Computed values

* Y8P4S3 (space group C2/m): isotropic Eliashberg theory in r2SCAN superconducting critical temperature T_c from the isotropic Eliashberg equations 0.0 K
* Nb3Mo2Ru (space group Cmmm): isotropic Eliashberg theory in r2SCAN superconducting critical temperature T_c from the isotropic Eliashberg equations 0.2 K
* Ca2GaSi3 (space group Imm2): isotropic Eliashberg theory in r2SCAN superconducting critical temperature T_c from the isotropic Eliashberg equations 1.9 K
* Cs6KPt (space group C2/c): isotropic Eliashberg theory in r2SCAN superconducting critical temperature T_c from the isotropic Eliashberg equations 0.0 K
* Sr3Mg7Ga4 (space group C2/m): isotropic Eliashberg theory in r2SCAN superconducting critical temperature T_c from the isotropic Eliashberg equations 0.2 K
* BaRh6Si4 (space group P-6m2): isotropic Eliashberg theory in r2SCAN superconducting critical temperature T_c from the isotropic Eliashberg equations 0.0 K
* HfTa3C4 (space group Cmmm), spin-orbit: if heavy: Eliashberg theory (on r2SCAN's linear response, with PBEsol's spin-orbit correction) superconducting critical temperature T_c from the isotropic Eliashberg equations 7.7 K, r2SCAN superconducting critical temperature from the anisotropic Eliashberg equations with any spin–orbit coupling (SOC) correction applied 8.0 K, λ 0.78, Allen-Dynes logarithmic average frequency ω_ln (r2SCAN, any SOC correction included) 21.5 meV, Sommerfeld coefficient γ (r2SCAN, SOC-corrected where applicable) 9.44 mJ/(mol K²), r2SCAN London penetration depth λ_L in the clean limit, including any SOC correction 40 nm
* Zr4CuGe (space group I422): isotropic Eliashberg theory in PBEsol superconducting critical temperature T_c from the isotropic Eliashberg equations 3.8 K